Simulation summary

Within LDA, Al2AsPS4Se4 (#3) (1/1 SL) is found to have a CBM effective mass of 0.67 m_e.
In2Al2SbAsP2 (#25) (1/1 SL) was studied in GGA-PBE, where its CBM effective mass equals 0.10 m_e.
AlGaAs2 (#156) (2/2 SL) was studied in GGA-PBEsol, where its CBM effective mass equals 0.07 m_e.
Within GGA-PBE, Cs2Sn2IBrCl4 (P4/mmm) (1 + 1 superlattice) is found to have a CBM effective mass of 0.12 m_e.
Sr2BiTaO6 (#38) was studied in GGA-PBEsol (remark: doubtful), where its CBM effective mass equals 1.63 m_e.
BaPbHfSnO6 (P4/mmm) (2 + 2 superlattice) was studied in vdW-DF-cx, where its CBM effective mass equals 0.40 m_e.
Within GGA-PBE, GaAlSe3 (#9) is found to have a CBM effective mass of 0.19 m_e.
GaAlAsP (#25) (1/1 SL) was studied in GLLB-SC, where its CBM effective mass equals 0.33 m_e.